At the r²SCAN level, As on the B site (As_B) in cubic BAs (M_tot = 1 μ_B at q = +1, M_tot = 0 μ_B at q = 0) shows a mass-weighted displacement ΔQ between charge states +1 and 0 of 0.64 amu^½ Å and a maximum displacement of any atom between the q = +1 and q = 0 geometries of 0.03 angstrom.